{"compound": "L10 CoNi", "space_group": "P4/mmm", "system": "(110) surface, 8.6 Å film", "method": "MEAM (force field)", "γ_surf [J m-2]": 1.97}
{"compound": "Ta4RuNi", "space_group": "I422", "system": "(100) face, 9.4 Å film", "method": "PBE", "DOS within ~0.2 eV of EF [states/eV per atom]": 1.153}
{"compound": "In2Al3As5", "space_group": "R3m", "system": "(11-20) face, 4.1 Å film", "method": "PBEsol", "VBM depth below vacuum [eV]": 5.44}
{"compound": "RbLiF2", "space_group": "C2/c", "system": "(001) face, 11.6 Å film", "method": "PBEsol", "CBM depth below vacuum [eV]": 0.81}
{"compound": "Mg2HgZnO4", "space_group": "Amm2", "system": "(010) surface, 8.0 Å film", "method": "PBE", "remark": "doubtful: the cells may differ in a second way, such as a distortion that only some of them made, so their differences needn't come from the stated change", "calculated VBM–CBM gap [eV]": 0.00}
{"compound": "9R-ZnS", "space_group": "R3m", "system": "(11-20) surface, 7.5 Å film", "method": "LDA", "mean nearest-neighbour (NN) spacing [Å]": 2.241, "height difference between the highest and lowest nuclei in the film [Å]": 5.973, "shortest interatomic contact [Å]": 2.217}
{"compound": "InGaS2", "space_group": "Pmn21", "system": "(100) face, 5.7 Å film", "method": "HSE06@PBE", "calculated minimum vertical band gap [eV]": 1.661}
{"compound": "fluorite-type strontium fluoride", "system": "neutral F self-interstitial, 24-atom cell, F-rich", "method": "SevenNet-l3i5+D3(BJ) (machine-learned potential)", "defect formation enthalpy ΔHf [eV]": 0.61}
{"compound": "Pb2SnSe2Te", "space_group": "I4/mmm", "method": "MACE-MPA-0 (machine-learned potential)", "shear modulus (VRH average) [GPa]": 19.09, "Young's modulus E in the Hill approximation [GPa]": 49.47, "elastic constant C11 [GPa]": 67.75, "elastic constant C12 [GPa]": 41.96, "elastic constant C13 [GPa]": 13.29, "elastic constant C33 [GPa]": 90.96}
{"compound": "Sn3S4Se2", "system": "2D sheet", "method": "HSE06@PBE", "remark": "doubtful", "CBM depth below vacuum [eV]": 4.70}
{"compound": "tetradymite-type Bi2Se2Te", "system": "2D sheet, 2 layers", "method": "PBE+D3(BJ)", "CBM depth below vacuum [eV]": 4.78}
{"compound": "Mn2NH", "space_group": "R-3m", "method": "HSEsol", "largest local magnetic moment (spin contribution) [Bohr magnetons]": 2.886}
{"compound": "GaAlP2", "space_group": "P-4m2", "system": "neutral H interstitial, 32-atom cell, from the pure elements", "method": "PBEsol", "defect formation enthalpy ΔHf [eV]": 1.76}
{"compound": "TiMg", "space_group": "Pm-3m", "system": "(110) surface, 7.1 Å film", "method": "PW91", "DOS within ~0.2 eV of EF [states/eV per atom]": 1.722}
{"compound": "4H-silicon carbide", "method": "WC", "calculated VBM–CBM gap [eV]": 2.14, "experimental value": "band gap 3.25 eV (4H, indirect)"}
{"compound": "zinc-blende SiSn", "system": "(110) face, 8.5 Å film, hydrogen-capped", "method": "HSE06@PBE", "VBM depth below vacuum [eV]": 4.87}
{"compound": "Cd6Zn3HgSe2Te8", "space_group": "C2", "method": "PBE", "remark": "doubtful: it relaxed to a cell whose proportions differ from the given one's by over 8%", "electron effective mass m* [m_e]": 0.04}
{"compound": "In2NP", "space_group": "R3m", "system": "(11-20) face, 7.6 Å film", "method": "PBEsol", "VBM depth below vacuum [eV]": 5.17}
{"compound": "diamond-cubic germanium", "system": "(001) face, 5.8 Å film, hydrogen-capped", "method": "PBE", "centre-to-centre vertical distance between the film's highest and lowest atoms other than hydrogen [Å]": 4.204, "minimum interatomic distance excluding H atoms [Å]": 2.466}
{"compound": "Cs2PdI6", "space_group": "I4/mmm", "system": "(100) face, 4.4 Å film", "method": "r²SCAN", "mean nearest-neighbour (NN) spacing [Å]": 2.974, "height difference between the highest and lowest nuclei in the film [Å]": 3.755, "shortest interatomic contact [Å]": 2.668}
{"compound": "GeSi3O8", "space_group": "Cmmm", "system": "neutral Si vacancy (site 2 of 2), 24-atom cell", "method": "PBEsol", "average outward displacement of the defect's nearest neighbors [Å]": 0.100, "maximum change in position of a host atom [Å]": 0.120}
{"compound": "GeSb2Te4", "space_group": "R-3m", "method": "PBE+rVV10L", "remark": "doubtful", "DOS within ~0.2 eV of EF [states/eV per atom]": 0.322}
{"compound": "MgInAlO4", "space_group": "R3m", "system": "Zn at the Mg position, 1 in 4", "method": "PBE", "substitution energy E_sub [eV]": 2.64}
{"compound": "kesterite CZTS", "system": "Ge at the Sn position, 1 in 4", "method": "PBEsol", "remark": "doubtful: it includes the strain energy of another functional's geometry", "substitution energy E_sub [eV]": -0.09}
{"compound": "Cu2Te4BrCl", "system": "2D sheet", "method": "PET-OMat-S+D3(BJ) (machine-learned potential)", "remark": "doubtful: it relaxed to a cell whose proportions differ from the given one's by over 8%", "mixing energy relative to isostructural CuTe2Cl and CuTe2Br sheets [meV/atom]": 0.365}
{"compound": "Hg3SeTe2", "space_group": "P3m1", "system": "Bi substituting for Se, 1 in 4", "method": "LDA", "substitution energy E_sub [eV]": 1.07}
{"compound": "WCoIr", "space_group": "Imma", "method": "PBEsol", "enthalpy of formation [eV per atom]": 0.03}
{"compound": "MoWTe4", "space_group": "C2/m", "method": "PET-OMAD-S (machine-learned potential)", "remark": "doubtful: it includes the strain energy of another functional's geometry", "enthalpy of formation [eV per atom]": -0.15}
{"compound": "Al4P2AsSb", "space_group": "R3m", "system": "(11-20) surface, 6.0 Å film", "method": "PBE+D3(BJ)", "remark": "doubtful: the gap is so narrow that the bands may be crossed or inverted", "calculated minimum vertical band gap [eV]": 0.020}
{"compound": "iridium oxide (IrO2)", "space_group": "Cmmm", "system": "under +1% of biaxial strain in the (110) plane", "method": "r²SCAN", "DOS within ~0.4 eV of EF [states/eV per atom]": 0.471}
{"compound": "aluminum sulfide (Al2S3)", "space_group": "R-3c", "system": "(10-10) face, 3.5 Å film", "method": "LDA", "CBM depth below vacuum [eV]": 3.36}
{"compound": "tin monoxide (SnO)", "space_group": "Pmn21", "system": "neutral H in an interstitial position, under +2.4% of biaxial strain in the (010) plane, 32-atom cell, Sn-rich", "method": "rVV10", "defect formation enthalpy ΔHf [eV]": 1.03}